Computed values

tetragonal intermetallic HfZrTaCu (space group I4/mmm) | BEEF-vdW (remark: doubtful: the cell and its end members may not have kept one structure) | ΔE_mix vs. P4/mmm HfZr2Cu and P4/mmm HfTa2Cu: 30.79 meV per atom